Computed values

formula; system; theory; remark; bond length C-H [Å]; bond length C-C [Å]; height above the adsorbate-free surface's top heavy atom [Å]
SiO2(101) (α-cristobalite, single SiOH: 4.9 nm⁻²); "C atom (in C12H14Y; bonded to 3 H and C; one of 2 alike) of the adsorbed product of the step O-H* + Y(MeCp)3 → O-Y(MeCp)2* + MeCpH, adsorbed at an areal density of 0.61/nm²"; r2SCAN+rVV10; the product may have lower forms; 1.09; 1.50; 2.0